Simulation summary

HSE06 ΔSCF on r2SCAN+rVV10 geometries run on α-cristobalite SiO₂(101) slab with single (Q3) silanols at a coverage of 4.9 nm⁻², O atom (in C4H10AlO4; bonded to C and Al; accepting an H bond from O) of the adsorbed product of the step O-AlMe(OiPr)* + O3 → O-Al(OiPr)(CH2-OOOH)* (earlier: AlMe2(OiPr) monomer binds at O-H and loses Me as CH4), adsorption density 0.61 nm⁻² (remark: its lab check passed, but had no case like this; the product may have lower forms) finished: O 1s XPS peak position on a binding-energy scale zeroed at the adsorbate-free surface's vacuum level and calibrated with one measured line = 536.88 eV, ΔBE(O 1s) vs. the substrate peak = -1.07 eV
r2SCAN ΔSCF on r2SCAN+rVV10 geometries run on clean monoclinic HfO₂(1̄11) slab, surface O atom (bonded to 3 Hf, and to Si of the adsorbate; 0.2 Å below the adsorbate-free surface's top heavy atom) beside reacted Si2Cl6 (split into Cl4Si2 (on Hf and O) and 2 × Cl (on Hf)), adsorption density 0.76 nm⁻² (remark: its lab check passed, but had no case like this; other products may be lower) finished: O 1s XPS peak position on a binding-energy scale zeroed at the adsorbate-free surface's vacuum level and calibrated with one measured line = 537.36 eV, ΔBE(O 1s) vs. the substrate peak = 1.88 eV, O 1s initial-state shift vs. the substrate line = 1.41 eV, final-state contribution to the O 1s core-level shift relative to the substrate peak = 0.47 eV
r2SCAN ΔSCF on r2SCAN+rVV10 geometries run on fluorinated α-Al2O3(1-102), with 8.2 terminal F and 8.2 bridging F per nm² (remark: its lab check passed, but had no case like this; the surface is metastable, as it has a lower form) finished: interior O 1s BE (depth ≈ 6 Å, vs. E_vac, one-point calibration to experiment) = 541.15 eV
PBEsol ΔSCF on r2SCAN+rVV10 geometries run on Ir(111)-(2×2) with 0.25 ML of O in fcc sites, O atom (bonded to 2 O) of intact adsorbed O3, adsorption density 0.98 nm⁻² (remark: at best metastable, as a reacted form is lower) finished: binding energy of the O 1s photoemission line (zero at the Fermi level, calibrated using one measured line) = 532.81 eV